[r²SCAN] amorphous InGaZnO4, In atom (with a share of the trapped electrons; neighbours O at 2.08, 2.13 and 2.15 Å; nearest metal Ga at 2.66 Å; 4.68 Å from the defect) at interstitial H (charge -1; as a hydroxyl; nearest metals Zn at 2.4 Å, Zn at 2.4 Å, Zn at 2.5 Å, In at 2.7 Å and Ga at 2.8 Å) (remark: a learned potential made the glass; metals trap two of the electrons, and in HSE06 such forms are almost never as stable as charge +1; includes a lasting rearrangement of the glass): gain of s electrons in the atom's sphere (relative to the same atom without the defect) = 0.14